Calculated properties

Within vdW-DF-cx, Al2 In2 S3 Se1 (space group C2/m, no. 12) (C2/m order with 60% unlike pairs) (remark: doubtful: it includes the strain energy of another functional's geometry) is found to have a relative energy vs. the Cm ordering with 40% heteroatomic pairs of -10.64 meV per atom.